Simulation summary

Crystal; Space group; Functional; Remark; Energy of formation [eV per atom]
Rb4O8I3Cl; Imm2, #44; GGA-PBEsol; doubtful: two programs disagree under PBEsol; -0.92
Ca3Sn5; Cmcm, #63; GGA-PBEsol; -; -0.59